[BEEF-vdW] TaRuPtPd (space group Pmmm), neutral O interstitial, 32-atom cell, from the pure elements (remark: doubtful: it includes the strain energy of another functional's geometry): formation energy = 0.80 eV
[r2SCAN meta-GGA] Zr2Ti2VN5 (space group R-3m), neutral V vacancy, 40-atom cell: density of states within about 0.4 eV of the Fermi level = 0.422 states/eV per atom
[r2SCAN meta-GGA] RbK2LaI6 (space group #146), Vac(K)^× (site 1 of 2), supercell of 30 atoms: net spin moment of the cell = 1 μB, largest spin moment on one atom = 0.155 μB
[TM] SrPO3F (space group #14), O(i)^×, supercell of 24 atoms: theoretical widest gap near the Fermi level = 4.676 eV, theoretical gap between filled and empty levels = 4.676 eV